Computed values

Task: estimate the rev-vdW-DF2 result for SiHN(C(CH3)(NCH3))(CH3) on Ru(10-11) (remark: some starts fell apart, so it may be short-lived).
Answer: intra-adsorbate Si–H bond length 1.52 angstrom

Task: estimate the rev-vdW-DF2 result for SiHN(C(CH3)(NCH3))(CH3) adsorbed on Ru/Si-terminated CsCl-type RuSi(110).
Answer: intra-adsorbate Si–H bond length 1.51 angstrom